compound & space group & case & theory & remark & spin-up minus spin-down electron count in the atom's Voronoi cell [electrons] \\
\hline
HfO2 & Pca21 & C on O's site, charge +1, spin 1/2, on the O site with 4 Hf at a mean 2.18 Å, about C1 symmetry, nucleus: Hf with 6 O at 2.02 to 2.35 Å and 1 C at 2.51 Å, 2.51 Å from the atom with the most spin & DD-PBE0 on HSE06 geometries & the electron may be partly the host's own & 0.038 \\